{"formula": "InGa3Sb4", "sg": "Amm2", "xc": "r²SCAN", "density [g/cm³]": 5.532, "mean distance to the nearest neighbour [Å]": 2.679, "lattice constant a [Å]": 4.413, "lattice constant b [Å]": 8.835, "lattice constant c [Å]": 12.49, "mean distance from the Sb site to its 4 nearest neighbours [Å]": 2.705}
{"formula": "IrCa2H5", "sg": "I4mm", "xc": "r²SCAN", "density [g/cm³]": 4.882, "mean distance to the nearest neighbour [Å]": 1.897, "lattice constant a [Å]": 5.036, "lattice constant c [Å]": 7.441, "mean distance from the Ca site to its 10 nearest neighbours [Å]": 2.566, "lab value": "IrCa2H5 (fluorite-type metal lattice, Fm-3m): density 4.8 g/cm³"}
{"formula": "Rh2SbAsSe2", "sg": "P21", "xc": "HSE06", "density [g/cm³]": 8.353, "mean distance to the nearest neighbour [Å]": 2.490, "lattice constant a [Å]": 6.060, "lattice constant b [Å]": 6.061, "lattice constant c [Å]": 6.068, "β of the conventional cell [°]": 91.09}
{"formula": "Pt2W", "sg": "I4/mmm", "xc": "r²SCAN", "density [g/cm³]": 20.51, "mean distance to the nearest neighbour [Å]": 2.736, "lattice constant a [Å]": 3.356, "lattice constant c [Å]": 8.250, "mean distance from the W site to its 10 nearest neighbours [Å]": 2.743}
{"formula": "PtPdNa4H4", "sg": "Cmmm", "xc": "r²SCAN", "density [g/cm³]": 4.675, "mean distance to the nearest neighbour [Å]": 1.949, "lattice constant a [Å]": 5.038, "lattice constant b [Å]": 11.13, "lattice constant c [Å]": 5.034, "mean distance from the Na site to its 5 nearest neighbours [Å]": 2.490}
{"formula": "AlZn2MgCa", "sg": "I-4m2", "xc": "r²SCAN", "density [g/cm³]": 3.582, "lattice constant a [Å]": 4.283, "mean distance from the Zn site to its 5 nearest neighbours [Å]": 2.620}
{"formula": "Ti6Nb3NiPd2", "sg": "Cmmm", "xc": "r²SCAN", "density [g/cm³]": 7.218, "mean distance to the nearest neighbour [Å]": 2.721, "lattice constant a [Å]": 4.478, "lattice constant b [Å]": 13.43, "lattice constant c [Å]": 6.407, "mean distance from Pd to its 8 nearest neighbours [Å]": 2.740}
{"formula": "Tl2Li2STeSe2", "sg": "P1", "xc": "HSE06", "density [g/cm³]": 5.529, "mean distance to the nearest neighbour [Å]": 2.542, "lattice constant a [Å]": 5.985, "lattice constant b [Å]": 6.152, "lattice constant c [Å]": 7.361, "mean distance from Te to its 4 nearest neighbours [Å]": 2.787}
{"formula": "Na3KTe2", "sg": "P-4m2", "xc": "r²SCAN", "density [g/cm³]": 2.825, "mean distance to the nearest neighbour [Å]": 3.236, "lattice constant a [Å]": 5.325, "lattice constant c [Å]": 7.532, "mean distance from the Te site to its 8 nearest neighbours [Å]": 3.263}
{"formula": "MgPSe2Br", "sg": "C2/m", "xc": "r²SCAN", "density [g/cm³]": 3.840, "mean distance to the nearest neighbour [Å]": 2.440, "lattice constant a [Å]": 13.44, "lattice constant b [Å]": 3.692, "lattice constant c [Å]": 10.22, "β of the conventional cell [°]": 90.52}
{"formula": "VZr2C", "sg": "P-6m2", "xc": "r²SCAN", "density [g/cm³]": 6.280, "mean distance to the nearest neighbour [Å]": 2.378, "lattice constant a [Å]": 3.119, "lattice constant c [Å]": 15.40, "mean distance from the V site to its 3 nearest neighbours [Å]": 2.058}
{"formula": "MoP", "sg": "Pnma", "xc": "PBEsol", "density [g/cm³]": 7.444, "mean distance to the nearest neighbour [Å]": 2.448, "lattice constant a [Å]": 5.658, "lattice constant b [Å]": 3.199, "lattice constant c [Å]": 6.257, "mean distance from the Mo site to its 6 nearest neighbours [Å]": 2.485, "lab value": "MoP (P-6m2): density 7.34 g/cm³"}
{"formula": "RhNi", "sg": "P4/mmm", "xc": "PBEsol", "density [g/cm³]": 11.18, "mean distance to the nearest neighbour [Å]": 2.549, "lattice constant a [Å]": 2.615, "lattice constant c [Å]": 3.510, "mean distance from the Rh site to its 12 nearest neighbours [Å]": 2.571}
{"formula": "HfPb6O8", "sg": "Fm-3m", "xc": "HSE06", "density [g/cm³]": 9.521, "mean distance to the nearest neighbour [Å]": 2.359, "lattice constant a [Å]": 10.26, "mean distance from the Pb site to its 6 nearest neighbours [Å]": 2.591}
{"formula": "Cu4TaMg", "sg": "F-43m", "xc": "r²SCAN", "density [g/cm³]": 9.388, "mean distance to the nearest neighbour [Å]": 2.569, "lattice constant a [Å]": 6.876, "mean distance from the Ta site to its 16 nearest neighbours [Å]": 2.882}
{"formula": "Ru2YMg2", "sg": "I4/mmm", "xc": "r²SCAN", "density [g/cm³]": 5.618, "mean distance to the nearest neighbour [Å]": 2.639, "lattice constant a [Å]": 4.151, "lattice constant c [Å]": 11.65, "mean distance from the Ru site to its 5 nearest neighbours [Å]": 2.639}
{"formula": "In4NP2As", "sg": "P3m1", "xc": "r²SCAN", "density [g/cm³]": 5.343, "mean distance to the nearest neighbour [Å]": 2.423, "lattice constant a [Å]": 4.054, "lattice constant c [Å]": 13.33, "mean distance from the As site to its 4 nearest neighbours [Å]": 2.585}
{"formula": "La2CaTe3", "sg": "P-3m1", "xc": "r²SCAN", "density [g/cm³]": 5.754, "mean distance to the nearest neighbour [Å]": 3.190, "lattice constant a [Å]": 4.556, "lattice constant c [Å]": 11.25, "mean distance from the La site to its 6 nearest neighbours [Å]": 3.253}
{"formula": "VLi3O4", "sg": "P-43m", "xc": "r²SCAN", "density [g/cm³]": 2.695, "mean distance to the nearest neighbour [Å]": 1.810, "lattice constant a [Å]": 4.373, "mean distance from the Li site to its 4 nearest neighbours [Å]": 1.958}
{"formula": "InCuAu2", "sg": "I4/mmm", "xc": "r²SCAN", "density [g/cm³]": 14.00, "mean distance to the nearest neighbour [Å]": 2.842, "lattice constant a [Å]": 4.226, "lattice constant c [Å]": 7.600, "mean distance from the Au site to its 12 nearest neighbours [Å]": 2.891}
{"formula": "Au2V", "sg": "Immm", "xc": "PBEsol", "remark": "not the ground state", "density [g/cm³]": 15.48, "mean distance to the nearest neighbour [Å]": 2.747, "lattice constant a [Å]": 3.217, "lattice constant b [Å]": 3.524, "lattice constant c [Å]": 8.420, "mean distance from the Au site to its 12 nearest neighbours [Å]": 2.852}
{"formula": "TaZrBa2O6", "sg": "Fm-3m", "xc": "r²SCAN", "density [g/cm³]": 7.462, "mean distance to the nearest neighbour [Å]": 2.218, "lattice constant a [Å]": 8.302, "mean distance from the Zr site to its 6 nearest neighbours [Å]": 2.125}
{"formula": "LaAu2ZnGa", "sg": "I-4m2", "xc": "r²SCAN", "density [g/cm³]": 10.56, "mean distance to the nearest neighbour [Å]": 2.745, "lattice constant a [Å]": 4.351, "lattice constant c [Å]": 11.10, "mean distance from the La site to its 16 nearest neighbours [Å]": 3.446}
{"formula": "AlIrCoTi", "sg": "Pmmm", "xc": "PBEsol", "density [g/cm³]": 10.27, "mean distance to the nearest neighbour [Å]": 2.566, "lattice constant a [Å]": 2.981, "lattice constant b [Å]": 4.177, "lattice constant c [Å]": 4.233, "mean distance from the Ir site to its 14 nearest neighbours [Å]": 2.748}